Calculated properties

Within r²SCAN+rVV10 shifted to the HSE06 gap, GaTaBr$_{6}$ in C2/m is found to have a direct optical absorption coefficient α at λ = 589 nm of 18 per μm.
a film of Yb$_{3}$Si$_{5}$ on 6H-SiC (0001) was studied in r²SCAN, where its areal energy density of the interface equals 1.71 J m-2.
Within r²SCAN+rVV10, Eu4Bi2O in I4/mmm is found to have a density of states at the Fermi level with spin-orbit coupling of 0.14 per eV per atom.
Conduction electrons in ordered Ba$_{0.8}$Sr$_{0.2}$SnO$_{3}$ in P4/mmm was studied in r²SCAN + SOC, where its maximum PF/τ at 300 K equals 1.9 ×10¹⁰ W/(m K² s), its maximum PF/τ at 600 K equals 4.9 ×10¹⁰ W/(m K² s) and its maximum PF/τ at 900 K equals 8.0 ×10¹⁰ W/(m K² s).
Within r²SCAN+rVV10, gold-197 Mössbauer spectra of CsAuPaS$_{3}$ in Cmcm is found to have a quadrupole splitting ΔE$_{Q}$ of Au of -2.07 mm/s, a principal EFG component V$_{zz}$ at the Au site of -19.4 ×10²¹ V/m² and an EFG asymmetry (Au) of 0.24.
Within r²SCAN, Pd$_{6}$PtSi in R-3 is found to have a principal EFG component V$_{zz}$ at the Pt site of -0.82 ×10²¹ V/m² and an EFG asymmetry (Pt) of 0.00.
Within r²SCAN, YHgPb$_{2}$ in P4/mmm is found to have a principal EFG component V$_{zz}$ at the Hg site of 9.51 ×10²¹ V/m², an EFG asymmetry (Hg) of 0.00, an abs(C$_{Q}$) for Hg of 89.0 MHz and a frequency of the uppermost Hg NQR line of 44.5 MHz.
Within r²SCAN, ScZrPt$_{4}$Si$_{2}$ in Amm2 is found to have an EFG asymmetry (Zr) of 0.22.
Ba$_{2}$FePdO$_{6}$ in Fm-3m was studied in r²SCAN+U, where its plasma frequency equals 1.18 eV, its √⟨v_F²⟩ equals 1.24 ×10⁵ m/s, its ρ·λ equals 45.9 ×10⁻¹⁶ Ω m² and its spin polarization of the current equals -100 %.
Sr$_{7}$Ca$_{2}$ in P-31m was studied in r²SCAN, where its crystal binding energy relative to isolated atoms equals 1.88 eV/atom, its Fermi-level density of states equals 0.40 per eV per atom, its γ$_{band}$ equals 8.55 mJ/(mol K²) and its ρ$_{calc}$ equals 2.37 g/cc.
Cs$_{2}$KNp$_{2}$O$_{7}$ in P2$_{1}$ was studied in r²SCAN, where its distance between the nearest neptunium and oxygen atoms equals 1.91 Å, its distance between the nearest potassium and oxygen atoms equals 2.99 Å and its distance between the nearest cesium and oxygen atoms equals 3.09 Å.
Ti$_{3}$Mn$_{2}$Cu in P4/mmm was studied in r²SCAN + SOC, where its orbital moment of Mn for c-axis magnetisation equals 0.006 μ_B and its Mn orbital moment for magnetization along the a axis equals 0.009 μ_B.
MgBeS$_{2}$ in Cm was studied in r²SCAN (remark: signs depend on the cell's orientation), where its electronic contribution to the electro-optic coefficient r42 equals 0.17 pm/V and its electronic contribution to the electro-optic coefficient r23 equals 0.17 pm/V.
Ba$_{4}$AlSn$_{3}$ in Pmm2 was studied in r²SCAN, where its principal EFG component V$_{zz}$ at the Al site equals -1.06 ×10²¹ V/m², its EFG asymmetry (Al) equals 0.28, its abs(C$_{Q}$) for Al equals 3.77 MHz and its frequency of the uppermost Al NQR line equals 1.11 MHz.
Within G0W0@r²SCAN, plus r²SCAN's shift by spin-orbit coupling, Cs$_{3}$Cu$_{2}$I$_{5}$ in Pnma (at the r2SCAN+rVV10 geometry) is found to have a theoretical E$_{gap}$ of 4.52 eV. As measured, Cs3Cu2I5 (Pnma) has a band gap of 3.8 eV (single crystal).
Within r²SCAN with HSE06 band edges, Eu on Y's site in YAlO3 in Pnma (in the growth that favours it most) is found to have a defect formation enthalpy with the Fermi energy at midgap of 0.12 eV.